First-principles data

* Ag2ClBr in Fd-3m: PET-MAD-S 1.6 (machine-learned potential) formation energy -0.59 eV per atom
* BaSrHgP2 in No. 156: PET-OMAD-S (machine-learned potential) volume 28.0 Å³ per atom
* InI, freestanding sheet, strained -1.6% along both in-plane axes: DFT-PBEsol hole mass (harmonic mean over directions) 0.241 m_e, energy relative to the unstrained cell 3.311 meV/atom, mean in-plane stress, positive in tension -0.461 N/m
* HfZrSi2O8 in No. 119, +2% (110) biaxial strain, out-of-plane dimension fixed: DFT-PBEsol (remark: doubtful) energy relative to the unstrained cell 13.24 meV/atom
* TaSbO5 in I4mm, at 5 GPa: DFT-PBE change in volume -4.076 %
* LaBi2 in No. 64: MACE-MPA-0 (machine-learned potential) volume 33.6 Å³ per atom
* Fe4Co2PtNi in No. 12, ε_biax = -2% in the (001) plane: EAM (force field) energy relative to the unstrained cell 9.840 meV/atom, mean in-plane stress, positive in tension -7.253 GPa
* GeWTe8 in No. 89: PET-MAD-S 1.6 (machine-learned potential) (remark: without LO-TO splitting) highest zone-center phonon 175 cm⁻¹